Simulation summary

the Pd$_{3}$Al$_{2}$ (110) surface [I4/mmm, #139] (6.5 Å thick layer) was studied in GGA-PBE, where its surface energy γ equals 1.29 J m-2. Within GGA-PBE, the (100) surface of BAlN2 [Pmn21] (12.7 Å film) (remark: doubtful: it includes the strain energy of another functional's geometry) is found to have a surface energy γ of 0.67 J m-2. The (010) surface of Ta3NbC4 [C2/m] (6.3 Å film) was studied in r²SCAN, where its surface energy γ equals 3.38 J m-2. Within LDA, the (100) surface of Si9C [Imm2] (7.3 Å film) (remark: doubtful: it includes the strain energy of another functional's geometry) is found to have a surface energy γ of 1.54 J m-2.